First-principles data

hydrogen-terminated silicon (100)-(2×1) with singly capped dimer atoms and 0.8 × 10¹⁴ cm⁻² of chlorine in place of hydrogen, recoil ejection of Cl from the surface, T = 0 K, cell area A = 1.18 nm², outward recoil ⊥ surface, outermost Cl bound to 1 surface Si by r2SCAN -> Cl–Si distance (bond to the surface, before recoil) 2.08 angstrom, Bader effective charge of the struck chlorine atom before momentum transfer -0.76 e